Within GGA-PBEsol, Sc<sub>6</sub>BC [No. 10] (1 + 1 superlattice) is found to have a volume per atom of 19.8 Å³ per atom.

CoZnGe [No. 38] was studied in GGA-PBEsol, where its enthalpy of formation equals -0.14 eV/atom.

Within GGA-PBEsol, K<sub>2</sub>BiSbS<sub>2</sub>Te<sub>2</sub> [No. 6] (3 + 3 superlattice) is found to have an enthalpy of formation of -0.64 eV/atom.

Within GGA-PBEsol, MgZrCo4 [F-43m] is found to have a net magnetization of 0.50 μB/atom.

Rb<sub>2</sub>Al<sub>2</sub>BiAsH<sub>2</sub> [No. 6] (3 + 3 superlattice) was studied in r²SCAN, where its volume per atom equals 26.0 Å³ per atom.

Within GGA-PBEsol, ZnSiPSb [Cc] is found to have an enthalpy of formation of -0.10 eV/atom.

Within r2SCAN-L, VSn [No. 191] is found to have a density of states within about 0.4 eV of the Fermi energy of 0.762 states/eV per atom.

Within DFT-LDA, FeRuPt [No. 107] (remark: not the ground state) is found to have a net magnetization of 0.51 μB/atom.

In<sub>2</sub>SbAs [No. 123] (1 + 1 superlattice) was studied in OFR2, where its density of states within about 0.4 eV of the Fermi energy equals 0.549 states/eV per atom.

VCr<sub>2</sub> [No. 227] was studied in DFT-LDA, where its density of states within about 0.4 eV of the Fermi energy equals 1.229 states/eV per atom.

Within GGA-PBEsol, CaYSe<sub>2</sub> [No. 123] is found to have a calculated E<sub>g</sub> of 0.00 eV.

MoWRhCo [No. 47] (1 + 1 superlattice) was studied in r²SCAN, where its density of states within about 0.4 eV of the Fermi energy equals 0.681 states/eV per atom.

TiSnS<sub>4</sub> [No. 17] (2 + 2 superlattice) was studied in GGA-PBEsol, where its volume per atom equals 25.4 Å³ per atom.

Within PBEsol+DMFT, A15 Mo3Ge [Pm-3n] is found to have a highest long-lived on-site d-electron moment in the paramagnetic (PM) phase of 0.065 μB, a maximum instantaneous local moment of a d shell of 1.748 μB and a quasiparticle mass enhancement of 1.101.

vanadium monocarbide [No. 194] was studied in GGA-PBEsol, where its ρ equals 5.759 g/cc, its mean nearest-neighbor separation equals 2.085 Å, its a-axis length equals 2.839 Å, its c equals 10.40 Å and its average distance from V to its 6 nearest neighbors equals 2.092 Å. In the lab, VC (cubic, Fm-3m) shows a density of 5.71 g/cm³ (theoretical (fully dense)).

Within revTPSS, Zr4C3S [Cmmm] is found to have a density of states within about 0.4 eV of the Fermi energy of 0.289 states/eV per atom.